Calculated properties

Compound  System  Functional  Remark  Result
Hf(NEt2)4 adsorbed on amorphous SiO2 with 4.1 Si-CH3 per nm²  coverage 0.34 per nm², intact  rev-vdW-DF2//r2SCAN+rVV10  not checked against measurements; one small patch, and a learned potential made the glass  adsorption energy (negative if bound) -0.69 eV
incoming F atom adsorbed on Ru(0001) with 7.9 SiF per nm² already on the surface  periodic surface cell of 1.02 square nanometres  RPBE//rev-vdW-DF2  the same calculation in rev-vdW-DF2 missed its lab check on clean surfaces; the layer has a lower arrangement that the search missed; the search may have missed a lower arrangement of the layer  adsorption energy (negative if bound) -3.42 eV; change in adsorption energy from the clean surface (positive if weaker) 0.32 eV
Mo(CO)₆(ads) on a-HfO₂, OH site density 6.7 /nm²  associative (non-dissociative) adsorption at 0.84 nm⁻²  RPA@PBEsol//r2SCAN+rVV10  not checked against measurements; one small patch, and a learned potential made the glass  adsorption energy (negative if bound) -0.58 eV
HI on clean α-Al₂O₃(0001)  associative (non-dissociative) adsorption at 0.73 nm⁻²  RPBE-D3//r2SCAN+rVV10  not checked against measurements; at best metastable, as a reacted form is lower in r2SCAN+rVV10  adsorption energy (negative if bound) -0.50 eV
atomic O adsorbed on chlorinated rutile TiO2(110), with 2.6 terminal Cl and 2.6 bridging Cl per nm²  at an adsorbate coverage of 0.87 per square nanometre  rev-vdW-DF2//r2SCAN+rVV10  not checked against measurements; depends on the slab's thickness; a bond of the surface opens  adsorption energy (negative if bound) -3.46 eV; adsorption energy (against half a free O2 molecule) -0.37 eV
HCl on mono-H-terminated Si(100)-(2×1), both dimer atoms carrying one H each  associative (non-dissociative) adsorption at 0.85 nm⁻²  ωB97M-V//r2SCAN+rVV10  not checked against measurements  adsorption energy (negative if bound) -0.19 eV
HCOOH adsorbed on Ir(111) precovered with 11.6 F per nm²  1.03 nm² cell  r2SCAN+rVV10//rev-vdW-DF2  the same calculation in rev-vdW-DF2 missed its lab check on clean surfaces  adsorption energy (negative if bound) -2.06 eV; change in adsorption energy from the clean surface (positive if weaker) -1.09 eV
adsorbed NO on Si-terminated NbSi₂(101̄2)  -  optB88-vdW//rev-vdW-DF2  the same calculation in rev-vdW-DF2 missed its lab check; the surface itself rearranges; some starts fell apart, so it may be short-lived  adsorption energy (negative if bound) -2.89 eV; formation energy (against NH3(g), H2O(g) and H2(g)) 1.21 eV